DFT results

1. PdAl2 intermetallic (space group #225), [110]–[001] shear strain: +6.75%: LDA electronic density of states near the Fermi level (within about 0.2 eV) 0.380 states/eV per atom, ⟨v_F⟩ 10.36 10⁵ m/s, energy relative to the unstrained structure 9.302 meV/atom, shear stress τ 2.762 GPa